the Nb2AlC(0001) (P6_3/mmc)/Cu2ZnGeSe4(101) (I-42m) interface was studied in r²SCAN+rVV10 (remark: this method failed a lab check: work of separation), where its W_sep equals 3.45 J/m2.
the MoSi2(101) (I4/mmm)/Pt2Ge3(100) (Pnma) interface was studied in r²SCAN+rVV10, where its W_sep equals 2.65 J/m2, its shortest interfacial contact distance equals 2.25 Å and its Φ(MoSi2) − Φ(Pt2Ge3) equals 0.361 eV.
Within r²SCAN+rVV10 with HSE06 band edges, Pt(111) on top of ThO2(110) is found to have a Schottky barrier to the conduction band of 3.85 eV.
ZrO2(100) (P4_2/nmc) deposited on MgTe(11-20) (P6_3mc), lattice match 2 was studied in r²SCAN+rVV10 with HSE06 band edges, where its valence-band offset (ZrO2 minus MgTe) equals -2.99 eV and its conduction-band offset (ZrO2 minus MgTe) equals -0.407 eV.
In experiments on Sn on GaAs, the Schottky barrier for electrons is 0.77 eV (single crystal, (110) face, n-type, clean surface, I/V). the GaAs(100)/Sn interface was studied in r²SCAN with HSE06 band edges (remark: this method failed a lab check: a barrier's change between two contacts on one III–V crystal; this method failed a lab check: a barrier's change between two nitrides or other such compounds on Si or Ge), where its Schottky barrier to the conduction band equals 0.543 eV and its Schottky barrier to the valence band equals 0.682 eV.
Ti4CN3 (R-3m) was studied in r2SCAN meta-GGA, where its B0 equals 288 GPa.
Within r²SCAN+rVV10 with HSE06 band edges, Y2Ti2O7(100) (Fd-3m) deposited on Ca2ZnN2(001) (I4/mmm) is found to have a valence-band offset (Y2Ti2O7 minus Ca2ZnN2) of -2.74 eV and a conduction-band offset (Y2Ti2O7 minus Ca2ZnN2) of 0.163 eV.
Bi2O2Se(112) (I4/mmm) deposited on KCuO2(010) (Cmcm) was studied in r²SCAN+rVV10 with HSE06 band edges, where its valence-band offset (Bi2O2Se minus KCuO2) equals 1.39 eV and its conduction-band offset (Bi2O2Se minus KCuO2) equals -0.606 eV.
Within r²SCAN+rVV10, the SrCN2(01-12) (R-3m)/Ga2O3(100) (C2/m) interface is found to have a W_sep of 0.887 J/m2, a shortest interfacial contact distance of 2.08 Å and a dipole potential step across the interface of -1.78 eV.
Within r²SCAN+rVV10 with HSE06 band edges, Cu2MgSiS4(010) (Pmn2_1) deposited on SrV2O6(100) (Pnma) is found to have a valence-band offset (Cu2MgSiS4 minus SrV2O6) of 2.93 eV and a conduction-band offset (Cu2MgSiS4 minus SrV2O6) of 1.83 eV.
Within r²SCAN+rVV10 with HSE06 band edges, ZnTe(100) (F-43m) deposited on KCl(100) (Fm-3m), lattice match 2 is found to have a valence-band offset (ZnTe minus KCl) of 3.34 eV and a conduction-band offset (ZnTe minus KCl) of -1.22 eV.
the In0.75Al0.25As0.3125P0.125Sb0.5625/Hg0.3125Cd0.4375Mg0.25Te heterojunction on MgSe0.1875Te0.8125(110) was studied in HSE06 with spin–orbit coupling, where its valence-band offset (In0.75Al0.25As0.3125P0.125Sb0.5625 minus Hg0.3125Cd0.4375Mg0.25Te) equals 0.318 eV, its theoretical bandgap of In0.75Al0.25As0.3125P0.125Sb0.5625 equals 0.211 eV and its theoretical bandgap of Hg0.3125Cd0.4375Mg0.25Te equals 1.02 eV.
the Tl(0001) (P6_3/mmc)/RuO2(100) (P4_2/mnm) interface was studied in r²SCAN+rVV10, where its W_sep equals 1.14 J/m2, its shortest interfacial contact distance equals 2.45 Å and its Φ(Tl) − Φ(RuO2) equals -2.24 eV.
MoO3(100) (Pnma) deposited on AuBr(001) (P4_2/ncm) was studied in r²SCAN+rVV10 with HSE06 band edges, where its valence-band offset (MoO3 minus AuBr) equals -2.00 eV and its conduction-band offset (MoO3 minus AuBr) equals -1.30 eV.
Within r²SCAN+rVV10 with HSE06 band edges, Si3N4(10-10) (P31c) deposited on RbLaS2(0001) (R-3m) is found to have a valence-band offset (Si3N4 minus RbLaS2) of 0.870 eV and a conduction-band offset (Si3N4 minus RbLaS2) of 3.59 eV.
P-3m1 ZrTe2(0001) on P4/mbm RbAlF4(100), fit 2 was studied in r²SCAN+rVV10, where its shortest interfacial contact distance equals 3.16 Å and its dipole potential step across the interface equals 0.131 eV.
WSe2(0001) (P6_3/mmc) deposited on K2SiF6(111) (Fm-3m) was studied in r²SCAN+rVV10 with HSE06 band edges, where its valence-band offset (WSe2 minus K2SiF6) equals 4.76 eV and its conduction-band offset (WSe2 minus K2SiF6) equals -4.03 eV.
Within r²SCAN+rVV10 with HSE06 band edges, P41212 TeO2(101) on I41/amd HfSiO4(110) is found to have a valence-band offset (TeO2 minus HfSiO4) of 1.47 eV and a conduction-band offset (TeO2 minus HfSiO4) of -1.70 eV.
the NiSi(111) (Pnma)/Ti5Si3(10-10) (P6_3/mcm) interface was studied in r²SCAN+rVV10, where its W_sep equals 4.50 J/m2, its shortest interfacial contact distance equals 2.20 Å and its Φ(NiSi) − Φ(Ti5Si3) equals 0.822 eV.
the ZrTe2(0001) (P-3m1)/CaZn2As2(0001) (P-3m1) interface was studied in r²SCAN+rVV10 with HSE06 band edges (remark: this method failed a lab check: a barrier's change between two metals on one substrate), where its Schottky barrier to the conduction band equals 1.39 eV and its Schottky barrier to the valence band equals -0.180 eV.
Within r²SCAN+rVV10 with HSE06 band edges, the Sr(0001) (P6_3/mmc)/LuNiSb(110) (F-43m) interface (remark: this method failed a lab check: a barrier's change between two metals on one substrate) is found to have a Schottky barrier to the conduction band of 0.321 eV and a Schottky barrier to the valence band of 0.0229 eV.
MgAl2O4(110) (Fd-3m) deposited on RbLaO2(10-14) (R-3m) was studied in r²SCAN+rVV10 with HSE06 band edges, where its valence-band offset (MgAl2O4 minus RbLaO2) equals -1.40 eV and its conduction-band offset (MgAl2O4 minus RbLaO2) equals 1.12 eV.
Within r²SCAN with hybrid band edges, the a-Hf0.8Al0.2O1.9/GaN interface (remark: a learned potential made the glass; this method failed a lab check: barrier for electrons) is found to have an electron injection barrier of 2.22 eV.
the Cr2O3(0001) (R-3c)/CdS(111)A (F-43m) interface was studied in r²SCAN+rVV10, where its W_sep equals 0.900 J/m2, its shortest interfacial contact distance equals 2.36 Å and its dipole potential step across the interface equals -0.337 eV.